Relaxed structures from a DFT study of Ga on Al's site near the interface of Al2O3 on GaN(0001)

They can include metastable forms and reference structures, such as a clean host or a free molecule. Learned potentials proposed many of the starting structures, and made any amorphous part.

A periodic cell (Al51Ga76H4N75O79, charge -2), relaxed in HSE06:
285
Lattice="11.4785 0 0 -0.4415 11.47 0 -0.3313 -0.3754 23.6772" pbc="T T T"
N 3.479 0.906 0.024
N 5.649 3.245 0.032
N 11.004 4.799 0.046
N 8.795 2.446 0.111
N 2.563 4.009 0.114
N 7.916 5.497 0.056
N 7.019 8.544 0.137
N 3.933 9.359 0.123
N 0.84 10.14 0.127
N 6.581 0.169 0.219
N 0.381 1.702 0.205
N 4.792 6.259 0.191
N 1.722 7.078 0.239
N 10.117 7.84 0.223
N 9.211 10.872 0.254
Ga 5.212 1.489 0.691
Ga 2.2 2.201 0.721
Ga 10.525 3.04 0.727
Ga 7.416 3.736 0.672
Ga 9.645 6.014 0.743
Ga 2.621 10.637 0.749
Ga 8.35 0.716 0.817
Ga 4.35 4.472 0.761
Ga 1.248 5.258 0.766
Ga 6.601 6.748 0.759
Ga 3.522 7.584 0.787
Ga 0.387 8.374 0.818
Ga 8.743 9.066 0.84
Ga 5.697 9.813 0.764
Ga 10.993 11.371 0.821
N 5.222 1.455 2.68
N 2.143 2.217 2.692
N 10.535 2.996 2.7
N 7.433 3.741 2.679
N 4.337 4.503 2.727
N 1.255 5.284 2.725
N 9.651 6.035 2.718
N 6.562 6.798 2.725
N 3.467 7.579 2.739
N 5.677 9.864 2.725
N 2.583 10.638 2.718
N 8.321 0.698 2.756
N 0.384 8.35 2.76
N 8.76 9.099 2.778
N 10.978 11.4 2.757
Ga 6.54 0.189 3.345
Ga 3.465 0.953 3.344
Ga 8.763 2.495 3.344
Ga 5.674 3.232 3.33
Ga 2.573 4 3.35
Ga 7.881 5.516 3.333
Ga 4.791 6.29 3.342
Ga 0.378 1.727 3.355
Ga 10.971 4.772 3.362
Ga 1.703 7.061 3.372
Ga 10.09 7.815 3.366
Ga 6.986 8.583 3.37
Ga 3.906 9.368 3.357
Ga 0.829 10.132 3.386
Ga 9.204 10.892 3.381
N 6.533 0.199 5.301
N 3.441 0.962 5.305
N 0.364 1.724 5.314
N 8.758 2.49 5.308
N 5.658 3.247 5.295
N 2.554 4.011 5.311
N 10.96 4.774 5.32
N 7.868 5.539 5.292
N 4.774 6.312 5.301
N 1.683 7.065 5.325
N 10.078 7.828 5.319
N 6.979 8.609 5.321
N 3.885 9.377 5.312
N 0.803 10.131 5.334
N 9.198 10.901 5.331
Ga 8.299 0.706 5.941
Ga 5.204 1.468 5.943
Ga 7.424 3.761 5.932
Ga 4.326 4.524 5.921
Ga 9.627 6.044 5.947
Ga 6.546 6.816 5.93
Ga 3.448 7.589 5.941
Ga 8.756 9.109 5.946
Ga 5.649 9.889 5.945
Ga -0.073 -0.056 5.971
Ga 2.122 2.233 5.968
Ga 10.521 2.993 5.965
Ga 1.238 5.285 5.976
Ga 0.36 8.344 5.963
Ga 2.565 10.653 5.963
N -0.073 -0.052 7.925
N 8.285 0.705 7.891
N 5.177 1.478 7.892
N 2.104 2.246 7.926
N 10.517 2.994 7.924
N 7.414 3.77 7.88
N 4.307 4.543 7.867
N 1.218 5.292 7.942
N 9.61 6.044 7.893
N 6.54 6.838 7.876
N 3.429 7.603 7.888
N 0.347 8.343 7.912
N 8.757 9.117 7.891
N 5.627 9.907 7.893
N 2.542 10.664 7.911
Ga 6.509 0.224 8.549
Ga 8.737 2.489 8.523
Ga 5.634 3.269 8.493
Ga 7.846 5.555 8.543
Ga 4.768 6.329 8.489
Ga 6.972 8.64 8.497
Ga 3.859 9.389 8.543
Ga 9.186 10.91 8.529
Ga 3.417 0.972 8.583
Ga 0.354 1.722 8.606
Ga 2.563 4.024 8.565
Ga 10.913 4.788 8.583
Ga 1.676 7.086 8.562
Ga 10.061 7.815 8.551
Ga 0.792 10.117 8.578
N 5.619 3.294 10.411
N 4.77 6.354 10.41
N 6.966 8.694 10.424
N 6.475 0.262 10.499
N 3.373 0.985 10.537
N 8.73 2.497 10.456
N 2.573 4.044 10.531
N 7.807 5.561 10.496
N 1.683 7.08 10.524
N 10.043 7.785 10.487
N 3.828 9.403 10.487
N 0.787 10.074 10.526
N 9.19 10.921 10.462
N 0.344 1.718 10.59
N 10.876 4.796 10.551
Ga 7.376 3.755 11.048
Ga 8.754 9.138 11.04
Ga 8.275 0.708 11.137
Ga 10.461 2.989 11.139
Ga 4.366 4.592 11.087
Ga 1.205 5.301 11.082
Ga 6.507 6.893 11.062
Ga 3.463 7.604 11.107
Ga 5.611 9.934 11.073
Ga -0.092 -0.11 11.173
Ga 5.143 1.555 11.153
Ga 2.108 2.287 11.247
Ga 0.313 8.285 11.199
Ga 2.511 10.666 11.195
Ga 9.523 6.059 11.28
H 8.353 0.681 12.676
O 6.571 7.396 12.817
O 4.83 1.949 12.903
O 7.284 3.392 12.865
O 4.713 4.768 12.931
O 1.036 5.251 12.909
O 3.79 7.437 12.913
O 9.028 8.997 12.863
O 5.268 9.928 12.885
O -0.327 10.946 12.96
O 1.788 2.616 13.09
O 10.354 3.087 13.055
O 8.998 6.128 13.106
O 0.139 7.996 13.056
O 2.518 10.927 13.08
Al 5.559 3.308 13.744
Al 8.133 7.692 13.674
Al 0.424 3.782 13.828
Al 5.24 8.301 13.824
Al 8.688 2.889 13.853
Al 10.555 9.441 13.856
Al 4.104 10.791 13.94
Al 3.922 6.004 13.994
Al 1.496 -0.122 14.249
Al 0.762 6.613 14.151
Al 2.69 2.536 14.646
O 8.566 1.333 14.739
O -0.366 5.232 14.851
Al 9.235 5.71 14.94
O 2.399 6.063 14.932
O 6.873 8.61 14.851
O 5.399 0.419 15.007
O 4.058 3.63 15.025
O 5.058 6.829 15.023
O 4.099 9.33 14.973
O 0.53 9.854 15.005
O 0.255 0.937 15.085
O 9.341 7.545 15.122
O 9.341 10.245 15.089
O 6.559 2.933 15.231
O 8.897 3.978 15.167
O 2.865 0.867 15.26
Al 10.027 0.48 15.362
O 1.217 3.253 15.45
Al 6.922 1.119 15.578
O 7.409 5.864 15.728
Al 7.927 9.581 15.919
Ga 0.588 8.334 16.037
Al 6.417 7.296 16.134
Al 7.414 4.151 16.311
Al 4.395 0.797 16.511
O 7.21 11.057 16.514
Al -0.245 4.865 16.612
Al 0.499 1.887 16.66
Al 2.273 6.351 16.706
Al 3.872 9.059 16.675
Al 4.347 3.937 16.758
O 10.24 1.198 16.934
O 9.674 5.703 16.894
O 2.43 8.098 17.049
Al 9.414 7.477 17.079
O 7.81 8.251 17.119
O 6.067 1.355 17.193
O 3.782 2.352 17.313
O 10.589 8.806 17.254
O 5.92 4.431 17.415
O 5.192 7.988 17.355
O 3.863 10.692 17.422
O -0.262 3.359 17.514
O 3.31 5.173 17.514
O 0.741 5.966 17.465
O 8.455 3.703 17.78
Al 9.527 2.352 18.05
Al 7.06 0.275 18.069
O 1.373 1.444 18.192
Al 9.067 5.21 18.714
O 8.415 1.082 18.787
O 9.616 6.969 18.916
Al 10.381 9.337 18.925
Al 3.421 2.388 19.039
Al 5.093 7.619 19.088
O 1.972 10.065 19.061
Al 5.935 4.594 19.216
O 5.83 10.657 19.202
Al 1.556 0.081 19.347
O 8.739 10.04 19.327
Al 3.783 10.541 19.332
O -0.569 10.984 19.309
Al 0.345 3.265 19.358
O 2.17 3.642 19.387
Al 2.988 5.28 19.44
O 10.702 4.758 19.54
O 4.728 5.948 19.502
Al -0.105 6.521 19.536
O 10.496 2.088 19.554
O 1.808 6.579 19.628
Al 9.837 0.395 19.65
O 3.397 0.754 19.692
O 4.88 3.254 19.733
O 7.562 5.1 19.746
O 0.113 8.323 19.687
Al 1.922 8.394 19.663
O 3.797 8.649 19.657
Al 7.124 9.633 19.805
O 6.547 8.022 19.934
O 1.518 -0.079 21.308
O 0.591 3.481 21.328
O 3.894 10.62 21.321
O 9.339 0.564 21.405
O 6.761 2.045 21.414
O 3.119 5.073 21.363
O 10.878 6.292 21.44
O 1.906 8.679 21.516
Al 5.296 2.936 21.627
O 8.994 3.814 21.599
O 5.87 4.739 21.615
O 7.333 9.694 21.589
Al 3.202 0.51 21.707
O 3.499 2.316 21.665
Al 10.669 4.502 21.747
Al 7.661 5.099 21.662
O 8.109 6.889 21.722
O 10.202 9.261 21.709
O 4.888 7.607 21.801
Al 8.397 2.092 21.887
Al 2.272 3.613 21.897
Al 6.695 8.024 21.858
Al 3.635 8.952 21.877
Al 0.536 9.764 21.906
Al 4.542 5.868 21.995
Al 9.76 7.491 22.041
Al 8.847 10.414 22.103
H 6.27 -0.205 22.875
H 0.063 1.294 22.863
H 1.365 6.743 22.897

A periodic cell (Al51Ga76H4N75O79, charge -2), relaxed in HSE06:
285
Lattice="11.4785 0 0 -0.4415 11.47 0 -0.3313 -0.3754 23.6772" pbc="T T T"
N 3.484 0.927 0.022
N 5.653 3.263 0.028
N 8.796 2.467 0.114
N 2.563 4.027 0.109
N 11.007 4.815 0.054
N 7.919 5.516 0.054
N 7.021 8.562 0.143
N 3.94 9.381 0.129
N 0.844 10.153 0.115
N 6.585 0.187 0.225
N 0.385 1.717 0.205
N 4.794 6.277 0.184
N 1.726 7.093 0.241
N 10.119 7.858 0.229
N 9.215 10.895 0.256
Ga 5.216 1.506 0.693
Ga 2.204 2.218 0.721
Ga 10.529 3.052 0.734
Ga 7.418 3.755 0.675
Ga 9.646 6.031 0.75
Ga 2.62 10.656 0.747
Ga 8.353 0.735 0.824
Ga 4.353 4.487 0.757
Ga 1.253 5.273 0.773
Ga 6.603 6.763 0.759
Ga 3.526 7.601 0.787
Ga 0.392 8.391 0.819
Ga 8.747 9.086 0.844
Ga 5.703 9.832 0.775
Ga 10.999 11.383 0.82
N 5.225 1.457 2.684
N 2.146 2.218 2.693
N 10.539 2.995 2.704
N 7.438 3.741 2.682
N 4.34 4.503 2.724
N 1.259 5.284 2.729
N 9.655 6.037 2.722
N 6.565 6.801 2.724
N 3.471 7.583 2.738
N 5.68 9.87 2.732
N 2.585 10.643 2.717
N 8.325 0.703 2.762
N 0.388 8.354 2.76
N 8.763 9.104 2.781
N 10.982 11.402 2.758
Ga 5.678 3.233 3.333
Ga 7.883 5.516 3.335
Ga 4.794 6.29 3.34
Ga 6.545 0.193 3.356
Ga 3.469 0.955 3.351
Ga 0.383 1.726 3.363
Ga 8.768 2.495 3.357
Ga 2.577 3.997 3.354
Ga 10.974 4.768 3.365
Ga 1.706 7.062 3.373
Ga 10.093 7.818 3.369
Ga 6.989 8.585 3.373
Ga 3.908 9.372 3.359
Ga 0.833 10.135 3.391
Ga 9.209 10.896 3.386
N 6.54 0.189 5.312
N 3.445 0.949 5.314
N 0.369 1.708 5.323
N 8.767 2.475 5.322
N 5.663 3.232 5.298
N 2.558 3.991 5.315
N 10.964 4.753 5.32
N 7.87 5.524 5.29
N 4.777 6.297 5.297
N 1.684 7.051 5.324
N 10.079 7.817 5.323
N 6.979 8.598 5.322
N 3.887 9.369 5.312
N 0.807 10.123 5.339
N 9.204 10.894 5.335
Ga 7.429 3.746 5.938
Ga 4.33 4.508 5.922
Ga 9.631 6.024 5.939
Ga 6.549 6.801 5.927
Ga 3.454 7.578 5.932
Ga 8.755 9.104 5.946
Ga -0.07 -0.07 5.986
Ga 8.307 0.689 5.962
Ga 5.208 1.454 5.954
Ga 2.123 2.213 5.987
Ga 10.531 2.975 5.986
Ga 1.242 5.266 5.971
Ga 0.365 8.334 5.965
Ga 5.65 9.878 5.953
Ga 2.568 10.64 5.975
N -0.071 -0.084 7.941
N 8.298 0.672 7.919
N 5.182 1.45 7.905
N 7.422 3.74 7.885
N 4.31 4.511 7.866
N 1.222 5.257 7.932
N 9.616 6.005 7.879
N 6.543 6.811 7.87
N 3.437 7.582 7.873
N 0.351 8.322 7.913
N 8.75 9.107 7.887
N 5.624 9.886 7.901
N 2.544 10.638 7.925
N 2.102 2.205 7.952
N 10.535 2.957 7.952
Ga 8.747 2.46 8.537
Ga 5.64 3.242 8.499
Ga 7.852 5.53 8.539
Ga 4.766 6.303 8.478
Ga 1.688 7.049 8.534
Ga 10.045 7.787 8.509
Ga 6.968 8.614 8.493
Ga 6.515 0.198 8.568
Ga 3.425 0.939 8.607
Ga 2.565 3.99 8.566
Ga 10.921 4.761 8.595
Ga 3.858 9.359 8.554
Ga 0.795 10.097 8.597
Ga 9.204 10.88 8.576
Ga 0.357 1.667 8.661
N 5.632 3.26 10.417
N 4.758 6.317 10.392
N 10.006 7.751 10.418
N 6.951 8.651 10.417
N 6.483 0.227 10.524
N 8.745 2.459 10.469
N 2.577 3.995 10.524
N 7.813 5.532 10.486
N 1.7 7.026 10.477
N 3.825 9.358 10.5
N 9.222 10.872 10.528
N 3.387 0.936 10.568
N 10.888 4.76 10.569
N 0.8 10.031 10.553
N 0.344 1.617 10.671
Ga 7.395 3.729 11.039
Ga 6.489 6.846 11.039
Ga 8.737 9.08 11.036
Ga 4.366 4.558 11.078
Ga 1.222 5.265 11.089
Ga 3.456 7.553 11.119
Ga 0.298 8.217 11.08
Ga 5.61 9.891 11.078
Ga 8.29 0.67 11.158
Ga 5.15 1.53 11.176
Ga 10.481 2.942 11.152
Ga 2.524 10.617 11.237
Ga 2.114 2.243 11.262
Ga 9.534 6.047 11.285
Ga -0.508 11.222 11.362
H 8.365 0.659 12.696
O 6.464 7.319 12.802
O -0.047 7.678 12.789
O 4.824 1.98 12.922
O 7.319 3.367 12.86
O 4.739 4.77 12.904
O 1.158 5.204 12.926
O 3.717 7.362 12.938
O 8.928 8.887 12.852
O 5.256 9.864 12.885
O 1.804 2.606 13.084
O 10.381 3.073 13.068
O 8.91 6.054 13.086
O 2.543 10.877 13.142
O -0.194 10.548 13.166
Al 8.003 7.602 13.648
Al 5.61 3.344 13.696
Al 0.447 3.787 13.818
Al 5.165 8.224 13.828
Al 8.725 2.877 13.855
Al 10.454 8.927 13.943
Al 4.148 10.753 13.957
Al 3.851 5.904 14.055
Al 0.751 6.65 14.066
Al 1.139 11.231 14.404
Al 2.716 2.576 14.62
O 8.589 1.311 14.73
O -0.365 5.282 14.817
O 6.827 8.566 14.839
Al 9.222 5.706 14.907
O 5.437 0.402 14.995
O 3.976 3.832 15.006
O 2.301 6.21 14.976
O 9.324 7.564 15.015
O 0.304 8.112 15.039
O 4.115 9.305 14.991
O 0.298 0.839 15.094
O 5.005 6.773 15.058
O 9.394 10.16 15.122
O 6.527 2.951 15.221
O 8.911 3.965 15.174
O 2.939 0.945 15.277
Al 10.052 0.412 15.354
O 1.203 3.234 15.419
Al 6.945 1.122 15.557
O 7.403 5.862 15.629
Al 7.912 9.552 15.884
Al 6.41 7.269 16.127
Al 7.404 4.171 16.288
Ga 0.867 9.374 16.262
Al 4.424 0.85 16.494
O 7.226 11.041 16.497
Al 0.513 1.911 16.631
Al -0.259 4.936 16.59
Al 4.312 4.059 16.747
Al 2.217 6.497 16.732
Al 3.915 9.105 16.7
O 10.252 1.265 16.875
O 9.648 5.771 16.852
Al 9.548 7.572 17.021
O 2.419 8.224 17.07
O 7.87 8.218 17.069
O 6.105 1.379 17.17
O 3.827 2.439 17.287
O 10.644 8.964 17.3
O 5.91 4.519 17.394
O 0.655 6.136 17.391
O 5.223 8.013 17.359
O 3.903 10.746 17.426
O -0.233 3.422 17.489
O 3.26 5.281 17.512
O 8.454 3.76 17.765
Al 7.087 0.287 18.045
Al 9.537 2.404 18.012
O 1.398 1.47 18.157
O 8.438 1.12 18.746
Al 9.067 5.294 18.675
O 9.66 7.06 18.879
Al 3.423 2.432 19.007
Al 10.359 9.381 18.983
O 1.974 10.113 19.046
Al 5.109 7.657 19.094
Al 5.942 4.639 19.206
O 5.839 10.712 19.208
Al 1.556 0.13 19.34
Al 0.336 3.343 19.34
Al 3.795 10.594 19.328
O -0.574 11.04 19.337
O 2.171 3.689 19.361
Al 2.986 5.33 19.431
O 8.727 10.096 19.37
O 10.502 2.149 19.524
O 10.704 4.834 19.489
O 4.73 5.988 19.502
Al -0.105 6.589 19.518
O 1.799 6.628 19.587
O 3.807 8.696 19.631
Al 9.839 0.459 19.654
O 3.404 0.803 19.682
O 4.883 3.296 19.72
O 7.57 5.163 19.728
O 0.123 8.395 19.748
Al 1.935 8.444 19.66
Al 7.112 9.692 19.84
O 6.556 8.072 19.944
O 1.53 -0.055 21.305
O 0.591 3.542 21.308
O 3.902 10.657 21.316
O 9.341 0.613 21.407
O 6.768 2.087 21.403
O 3.111 5.117 21.352
O 10.871 6.323 21.438
O 1.932 8.708 21.513
Al 5.298 2.968 21.614
O 9 3.852 21.593
O 5.874 4.773 21.604
O 7.315 9.74 21.619
Al 3.205 0.545 21.706
O 3.5 2.354 21.662
Al 7.666 5.134 21.652
O 8.109 6.924 21.723
O 10.188 9.292 21.715
Al 10.67 4.541 21.77
O 4.89 7.641 21.796
Al 8.398 2.133 21.894
Al 2.272 3.65 21.892
Al 6.697 8.058 21.869
Al 3.648 8.992 21.89
Al 0.54 9.778 21.884
Al 4.542 5.9 21.988
Al 9.76 7.522 22.05
Al 8.845 10.455 22.102
H 6.277 -0.193 22.882
H 0.066 1.306 22.863
H 1.369 6.754 22.899

A periodic cell (Al52Ga75H4N75O79), relaxed in r2SCAN:
285
Lattice="11.4785 0 0 -0.4415 11.47 0 -0.3313 -0.3754 23.6772" pbc="T T T"
N 7.87 5.5 0.046
N 8.751 2.459 0.117
N 2.526 4.023 0.082
N 10.961 4.79 0.119
N 0.798 10.103 0.067
N 6.544 0.175 0.231
N 0.344 1.697 0.197
N 4.753 6.266 0.195
N 6.976 8.555 0.154
N 3.91 9.365 0.189
N 1.687 7.071 0.262
N 10.056 7.839 0.296
N 9.162 10.894 0.276
Ga 5.17 1.49 0.683
Ga 2.165 2.208 0.702
Ga 7.366 3.742 0.685
Ga 2.558 10.638 0.747
Ga 8.305 0.732 0.848
Ga 10.484 3.014 0.771
Ga 4.316 4.466 0.76
Ga 1.227 5.253 0.805
Ga 9.584 6.008 0.802
Ga 6.565 6.753 0.779
Ga 3.484 7.579 0.827
Ga 0.35 8.367 0.841
Ga 5.674 9.827 0.819
Ga 10.969 11.35 0.806
Ga 8.692 9.09 0.885
N 5.188 1.443 2.672
N 2.111 2.207 2.676
N 10.502 2.976 2.723
N 7.399 3.731 2.683
N 4.306 4.489 2.722
N 1.225 5.267 2.748
N 6.532 6.788 2.738
N 2.542 10.625 2.713
N 10.95 11.379 2.747
N 8.287 0.693 2.776
N 9.612 6.018 2.754
N 3.436 7.565 2.764
N 0.353 8.333 2.775
N 8.723 9.094 2.809
N 5.649 9.856 2.76
Ga 3.432 0.94 3.341
Ga 5.641 3.216 3.335
Ga 6.508 0.184 3.366
Ga 0.353 1.701 3.359
Ga 8.726 2.484 3.371
Ga 2.546 3.979 3.362
Ga 10.94 4.752 3.386
Ga 7.841 5.5 3.363
Ga 4.762 6.273 3.358
Ga 1.671 7.046 3.395
Ga 10.057 7.805 3.39
Ga 6.955 8.57 3.404
Ga 3.87 9.36 3.371
Ga 0.795 10.116 3.4
Ga 9.177 10.886 3.399
N 6.511 0.176 5.317
N 3.417 0.932 5.302
N 0.338 1.689 5.317
N 8.731 2.465 5.328
N 5.637 3.219 5.297
N 2.532 3.979 5.322
N 10.933 4.745 5.34
N 7.84 5.511 5.316
N 4.753 6.285 5.313
N 1.655 7.037 5.343
N 10.052 7.803 5.342
N 6.957 8.583 5.348
N 3.861 9.352 5.324
N 0.775 10.101 5.344
N 9.173 10.877 5.347
Ga 5.179 1.441 5.944
Ga 4.309 4.494 5.922
Ga 6.522 6.791 5.95
Ga 3.425 7.562 5.946
Ga 11.38 -0.09 5.986
Ga 8.278 0.676 5.962
Ga 2.095 2.194 5.968
Ga 10.498 2.958 5.974
Ga 7.398 3.732 5.954
Ga 1.215 5.255 5.982
Ga 9.601 6.018 5.964
Ga 0.334 8.316 5.982
Ga 8.734 9.087 5.973
Ga 5.627 9.866 5.959
Ga 2.536 10.623 5.967
N -0.094 -0.108 7.94
N 8.274 0.661 7.916
N 5.16 1.44 7.892
N 2.081 2.186 7.929
N 10.5 2.944 7.935
N 7.398 3.731 7.907
N 4.303 4.5 7.867
N 9.589 6.011 7.915
N 6.527 6.806 7.896
N 3.413 7.564 7.895
N 0.329 8.301 7.937
N 8.744 9.082 7.924
N 5.617 9.876 7.908
N 2.515 10.616 7.916
N 1.2 5.248 7.954
Ga 8.721 2.442 8.539
Ga 5.618 3.22 8.503
Ga 2.558 3.967 8.523
Ga 4.753 6.291 8.481
Ga 6.957 8.609 8.518
Ga 3.848 9.354 8.53
Ga 6.494 0.196 8.56
Ga 3.409 0.916 8.569
Ga 0.327 1.657 8.61
Ga 10.886 4.739 8.572
Ga 7.825 5.519 8.559
Ga 1.663 7.044 8.562
Ga 10.044 7.779 8.576
Ga 0.771 10.073 8.601
Ga 9.174 10.871 8.573
N 5.609 3.232 10.435
N 4.759 6.308 10.405
N 6.46 0.248 10.514
N 3.379 0.901 10.524
N 8.72 2.441 10.478
N 2.585 3.958 10.481
N 7.789 5.523 10.526
N 1.68 7.011 10.546
N 10.037 7.744 10.528
N 6.956 8.659 10.455
N 3.831 9.365 10.469
N 9.188 10.875 10.52
N 0.314 1.62 10.6
N 10.852 4.734 10.551
N 0.772 10.004 10.565
Ga 7.372 3.704 11.045
Ga 4.357 4.543 11.05
Ga 1.208 5.195 10.979
Ga 2.095 2.189 11.149
Ga 10.455 2.915 11.135
Ga 6.483 6.86 11.072
Ga 3.468 7.579 11.068
Ga 8.744 9.099 11.082
Ga 5.6 9.923 11.07
Ga 8.258 0.661 11.182
Ga 5.106 1.509 11.175
Ga 0.314 8.215 11.223
Ga 2.509 10.589 11.192
Ga 9.513 6.013 11.271
Ga -0.539 11.26 11.281
H 8.303 0.603 12.716
O 1.114 4.972 12.809
O 6.535 7.376 12.845
O 7.296 3.324 12.864
O 4.789 4.771 12.891
O 3.874 7.519 12.871
O 9.021 8.949 12.918
O 5.278 10.029 12.882
O 4.687 1.954 12.966
O 1.818 2.385 12.979
O 10.391 2.974 13.079
O 9.006 6.13 13.134
O 0.175 7.788 13.104
O -0.308 10.704 13.083
O 2.503 10.788 13.071
Al 5.601 3.3 13.743
Al 8.095 7.655 13.665
Al 0.536 3.525 13.756
Al 5.256 8.423 13.797
Al 8.72 2.889 13.887
Al 4.05 6.065 13.867
Al 0.841 6.339 13.879
Al 10.508 9.178 14.034
Al 4.093 10.936 13.971
Al 1.091 11.064 14.285
Al 2.924 2.332 14.39
O 2.445 6.186 14.693
O 8.662 1.324 14.767
O -0.273 5.224 14.808
Al 9.353 5.742 14.904
O 6.923 8.625 14.851
O 5.558 0.476 15.003
O 4.13 3.575 14.97
O 4.211 9.429 14.974
O 3.111 0.682 15.142
O 5.026 6.845 15.09
O 9.622 7.632 15.108
O 0.646 9.472 15.107
O 6.657 2.974 15.215
O 8.95 4.04 15.157
O 9.416 10.253 15.228
O 0.46 0.69 15.255
O 1.417 3.067 15.277
Al 10.168 0.509 15.392
Al 7.033 1.172 15.605
O 7.523 5.97 15.672
Al 7.921 9.659 15.932
Al 6.463 7.329 16.126
Al 7.444 4.235 16.265
Al 2.557 6.534 16.418
Al 4.505 0.861 16.492
Al 0.679 2.022 16.636
Al -0.094 5.158 16.599
O 0.78 6.711 16.642
Al 0.833 8.594 16.593
O 7.215 11.094 16.576
Al 4.318 3.955 16.695
Al 4.064 9.205 16.671
O 10.343 1.586 16.787
O 9.783 5.842 16.949
O 2.589 8.259 16.872
Al 9.544 7.615 17.054
O 7.926 8.301 17.086
O 6.137 1.466 17.208
O 3.788 2.371 17.275
O 5.902 4.517 17.339
O 5.303 8.067 17.347
O 3.196 5.222 17.368
O 10.786 8.87 17.436
O 3.957 10.787 17.444
O 0.205 3.687 17.466
O 8.495 3.839 17.746
Al 9.452 2.423 18.022
Al 7.048 0.334 18.105
O 1.475 1.459 18.18
O 8.454 1.134 18.74
Al 9.069 5.347 18.702
O 1.895 10.018 18.891
Al 3.343 2.367 18.991
O 9.661 7.201 18.988
Al 5.114 7.649 19.07
Al 10.288 9.335 19.11
Al 5.902 4.621 19.171
O 5.809 10.741 19.249
Al 1.54 0.062 19.307
Al 0.341 3.463 19.33
Al 3.815 10.57 19.33
O -0.616 11.038 19.276
O 10.524 2.229 19.437
O 2.18 3.709 19.388
O 10.714 4.958 19.433
Al 2.927 5.355 19.386
O 4.664 5.98 19.381
O 1.634 6.636 19.396
O 8.68 10.117 19.375
O 3.78 8.675 19.514
Al 9.856 0.499 19.668
O 3.391 0.723 19.687
O 4.849 3.263 19.675
O 7.536 5.188 19.702
Al 1.952 8.436 19.715
Al -0.219 6.672 19.822
O 6.539 8.072 19.941
Al 7.075 9.701 19.863
O 0.107 8.498 20.029
O 1.513 -0.178 21.241
O 0.54 3.612 21.291
O 3.035 5.196 21.313
O 3.876 10.599 21.315
O 9.338 0.639 21.402
O 6.745 2.091 21.358
O 1.988 8.614 21.534
O 3.437 2.344 21.616
Al 5.254 2.947 21.577
O 8.97 3.858 21.581
O 5.806 4.778 21.558
O 10.786 6.317 21.554
O 7.241 9.764 21.637
Al 3.161 0.504 21.692
Al 7.604 5.13 21.658
O 8.038 6.916 21.733
O 10.05 9.271 21.743
O 4.85 7.633 21.772
Al 0.483 9.644 21.808
Al 8.359 2.137 21.91
Al 2.24 3.676 21.861
Al 10.619 4.511 21.909
Al 6.645 8.067 21.889
Al 4.486 5.9 22.017
Al 3.646 8.981 22.002
Al 9.642 7.531 22.149
Al 8.77 10.48 22.132
H 6.247 -0.225 22.886
H 0.002 1.29 22.852
H 1.356 6.733 22.919
N 3.105 0.528 23.671
N 5.278 2.871 23.672
